formula & symmetry & system & method & remark & ordinary Hall coefficient R0 at 295 K in a weak field parallel to a (negative for electron-like carriers) [×10⁻¹⁰ m³/C] & ordinary part of the weak-field Hall coefficient at 295 K for H//c (RH < 0 if electron-like) [×10⁻¹⁰ m³/C] & 295 K ordinary Hall coeff. (low field, avg. over directions, − for electrons, + for holes) [×10⁻¹⁰ m³/C] \\
\hline
Sr2Au6Zn3 & R-3c, rhombohedral & cell and coordinates from the r²SCAN meta-GGA & r²SCAN + spin-orbit coupling + Boltzmann transport with a constant relaxation time & the same calculation in r2SCAN missed its lab check on Hall coefficients for a constant mean free path; the mean Hall coefficient's sign depends on the scattering that is assumed & -2.11 & 0.900 & -1.11 \\